Simulation summary

1. Ta2Zn2O7 (Fd-3m): PBEsol hole mass (harmonic mean over directions) 1.216 m_e, shear modulus (Hill average) 74.26 GPa, Young's modulus (Hill average) 191.1 GPa, elastic constant C11 271.7 GPa, elastic constant C12 88.27 GPa
2. Al2GaIn3P6 (P3m1), +1.12% shear strain between [11-20] and [0001]: PBEsol hole mass (harmonic mean over directions) 0.243 m_e, energy relative to the unstrained cell 0.300 meV/atom, shear stress 0.377 GPa
3. corundum-type Rh2O3, +0.5% biaxial strain in the (10-10) plane: PBE hole mass (harmonic mean over directions) 2.308 m_e, energy relative to the unstrained cell 0.515 meV/atom, mean in-plane stress, positive in tension 1.514 GPa
4. Al2AsSb (P3m1): r2SCAN hole mass (harmonic mean over directions) 0.261 m_e
5. Sn3S2Se4 (P3m1): PBE+D3(BJ) hole mass (harmonic mean over directions) 0.635 m_e
6. K3Sb (P6_3/mmc), at 1 GPa: GLLB-SC (remark: doubtful) hole mass (harmonic mean over directions) 2.039 m_e
7. ordered W0.75Mo0.25S2 (Imm2): optB88-vdW hole mass (harmonic mean over directions) 0.713 m_e
8. AlGaAsSb (P3m1), -1% biaxial strain in the (0001) plane: LDA hole mass (harmonic mean over directions) 0.140 m_e, energy relative to the unstrained cell 2.396 meV/atom, mean in-plane stress, positive in tension -1.541 GPa
9. VAg3O4 (P-1): r2SCAN hole mass (harmonic mean over directions) 1.245 m_e
10. ordered Mg0.5Zn0.5O (P3m1): rSCAN hole mass (harmonic mean over directions) 0.961 m_e
11. PbSnCaCl6 (P312), -2.4% biaxial strain in the (0001) plane: PBEsol hole mass (harmonic mean over directions) 0.882 m_e, energy relative to the unstrained cell 3.351 meV/atom, mean in-plane stress, positive in tension -0.699 GPa
12. PtK2C2 (P-3m1): PBE (remark: doubtful) hole mass (harmonic mean over directions) 0.490 m_e
13. bronze-phase TiO2, -3% uniaxial strain along [010], other dimensions held: r2SCAN (remark: doubtful) hole mass (harmonic mean over directions) 3.283 m_e [observed: unstrained TiO2 (anatase, I41/amd): hole mass 0.8 m_e]
14. LiInTe (Pnma): PBEsol hole mass (harmonic mean over directions) 0.310 m_e
15. Ge2HfTiO6 (Pmm2): PBE (remark: doubtful) hole mass (harmonic mean over directions) 0.706 m_e
16. AlInGa2Zn2O8 (Pm), -1.5% uniaxial strain along [100]: LDA (remark: doubtful) hole mass (harmonic mean over directions) 1.149 m_e
17. Bi4Y2Mg3 (P-43m): r2SCAN hole mass (harmonic mean over directions) 0.347 m_e
18. AlGaO3 (R3m), +1.6% biaxial strain in the (11-20) plane, other dimensions held: PBE hole mass (harmonic mean over directions) 0.751 m_e, energy relative to the unstrained cell 6.703 meV/atom, mean in-plane stress, positive in tension 6.562 GPa
19. Al3P2As (Imm2): LDA hole mass (harmonic mean over directions) 0.341 m_e, shear modulus (Hill average) 47.07 GPa, Young's modulus (Hill average) 118.9 GPa, Poisson's ratio (Hill average) 0.263, Vickers hardness (empirical estimate) 7.108 GPa
20. TaNb2AsO10 (P-4), on the lattice of TaNb2VO10: PBE (remark: doubtful) hole mass (harmonic mean over directions) 2.665 m_e
21. Y5GaN6 (Amm2): LAK hole mass (harmonic mean over directions) 0.428 m_e
22. GaLiSiO4 (C2/m), at 4 GPa: r2SCAN (remark: doubtful) hole mass (harmonic mean over directions) 1.725 m_e
23. ScTaO4 (Cmc21): PBE (remark: doubtful) hole mass (harmonic mean over directions) 1.487 m_e
24. TiSr2GeO6 (Fm-3m): PBE+U (remark: doubtful) hole mass (harmonic mean over directions) 1.062 m_e